{"formula": "amorphous InGaZnO4", "case": "Ga atom (bonded to 4 O; 3.42 Å from the defect) at an O vacancy holding one H (charge +1; as H on metal; the missing O was bonded to 1 Ga and 2 Zn; nearest metals Zn at 1.9 Å, Zn at 2.1 Å, Ga at 2.1 Å, Zn at 2.8 Å and In at 3.3 Å)", "xc": "r²SCAN", "remark": "not checked against measurements; a learned potential made the glass; includes a lasting rearrangement of the glass; without the cell's charged background, about 0.2 eV higher per unit of positive charge; with the core hole its sign may differ", "initial-state ΔBE(Ga 1s) vs. the Ga mean in the defect-free film [eV]": 0.19, "initial-state Ga 1s core-level shift (CLS) from the same atom's binding energy in the pristine structure [eV]": 0.36}